[a tunnelling model on HSE06 with spin–orbit coupling] S substituting for Si in atomic layer 1 of the interface between amorphous Ti₀.₅₀Si₀.₅₀ and Si (site 2, coordinated by 2 Ti and 3 Si, sample 13): base-10 logarithm of the contact resistivity in Ω·cm² = -9.28
[a tunnelling model on HSE06 with spin–orbit coupling] sample 20 of the contact of amorphous Ti₀.₅₀Si₀.₅₀ on silicon with Si replaced by Se at plane 1, site 1 (4 Si neighbours): base-10 logarithm of the contact resistivity in Ω·cm² = -9.34
[a tunnelling model on HSE06 with spin–orbit coupling] Se in a void of the film (site 3, with 2 Hf and 5 Si as neighbours) at a contact of amorphous Hf0.50Si0.50 on Si, sample 4: base-10 logarithm of the contact resistivity in Ω·cm² = -9.26
[a tunnelling model on HSE06 with spin–orbit coupling] B in place of Ge in the film of an a-Ti₀.₅₀(Si,Ge)0.50-on-Si₀.₅Ge₀.₅ contact (site 5 of wide sample 9, coordination 2 Ti + 2 Ge + 2 Si): base-10 logarithm of the contact resistivity in Ω·cm² = -8.95
[a tunnelling model on r2SCAN (VASP, relaxed)] Ga substituting for Ge in plane 3 (site 3, 2 Ge and 2 Si neighbors) at the a-Ti₀.₅₀(Si,Ge)0.50/Si₀.₅Ge₀.₅ interface, sample 10: base-10 logarithm of the contact resistivity in Ω·cm² = -9.17
[a tunnelling model on HSE06 with spin–orbit coupling] sample 23 of the contact of amorphous Ti₀.₅₀Si₀.₅₀ on silicon with Si replaced by B at plane 5, site 1 (4 Si neighbours): base-10 logarithm of the contact resistivity in Ω·cm² = -9.39
[a tunnelling model on HSE06 with spin–orbit coupling] Sb_Si defect with 1 Ti and 4 Si in its coordination shell at site 2 in plane 1 of the Si/a-Ti₀.₅₀Si₀.₅₀ junction (wide sample 9): base-10 logarithm of the contact resistivity in Ω·cm² = -9.08
[a tunnelling model on HSE06 with spin–orbit coupling] antimony dopant replacing germanium at site 6 of atomic plane 4 (coordinated by 2 Ge and 2 Si) at the interface between Si₀.₅Ge₀.₅ and amorphous Ti₀.₅₀(Si,Ge)0.50, wide sample 6: base-10 logarithm of the contact resistivity in Ω·cm² = -9.16
[a tunnelling model on HSE06 with spin–orbit coupling] sample 1 of the contact of amorphous Ti₀.₅₀Ge₀.₅₀ on germanium with Ge replaced by P at plane 2, site 2 (4 Ge neighbours): base-10 logarithm of the contact resistivity in Ω·cm² = -9.36
[a tunnelling model on HSE06 with spin–orbit coupling] Ga substituting for Si in atomic layer 1 of the interface between amorphous Ti₀.₃₃Si₀.₆₇ and Si (site 3, coordinated by 1 Ti and 3 Si, sample 4): base-10 logarithm of the contact resistivity in Ω·cm² = -8.93